First-principles data

PtHfSb (space group #216) / G₀W₀@r²SCAN / inelastic lifetime τ of 2 eV electrons in the G0W0 approximation 2.2 fs / electron inelastic mean free path λ at 2 eV in the G0W0 approximation 0.9 nm / electron inelastic mean free path λ at 5 eV in the G0W0 approximation 0.8 nm / τ_h at 2 eV (G₀W₀) 16.4 fs / hot-hole inelastic mean free path λ_h at 2 eV from one-shot GW 7.1 nm
WAsS (space group R-3m), temperature: 300 / r²SCAN+rVV10 / average LTC at 300 K excluding isotope scattering, from r2SCAN Boltzmann transport calculations 35.78 W/(m K) / 4ph scattering rate Γ_4ph normalised by the total rate for heat-carrying modes at 300 K (BTE with r2SCAN force constants) 3.7 % / cutoff MFP giving half of the total lattice thermal conductivity at 300 K by the BTE with the r2SCAN meta-GGA 166.4 nm
HfBeSi (space group P-6m2) / G₀W₀@r²SCAN / inelastic lifetime τ of 2 eV electrons in the G0W0 approximation 21.5 fs / electron inelastic mean free path λ at 2 eV in the G0W0 approximation 16.0 nm / electron inelastic mean free path λ at 5 eV in the G0W0 approximation 2.2 nm / τ_h at 2 eV (G₀W₀) 19.9 fs / hot-hole inelastic mean free path λ_h at 2 eV from one-shot GW 9.9 nm
Zn3Be5Ni6 (space group #123) / GGA-PBEsol / ρ_ph(300 K) along the most conductive axis 6.76 μΩ-cm / ratio of the largest to the smallest principal resistivity 1.00 / phonon contribution to the electrical resistivity at 77 K (Ziman formula) 0.77 μΩ-cm / relative temperature coefficient of the electron-phonon resistivity, d(ln ρ)/dT, at 300 K 0.408 % per K / Drude relaxation time at 300 K 21.0 fs / unscreened plasma energy ħω_p calculated with the PBEsol functional 5.87 eV